First-principles data

Within PBEsol on HSE06 geometries, the complex formed by the oxygen vacancy and a tungsten atom occupying a hafnium lattice site in baddeleyite-type HfO₂ (charge 0, spin 1, on the O site with 4 Hf at a mean 2.20 Å, about C1 symmetry, nucleus: Hf with 7 O at 2.04 to 2.27 Å, 3.33 Å from the atom with the most spin) is found to have an integrated spin magnetization in the atom's Voronoi volume of 0.006 electrons.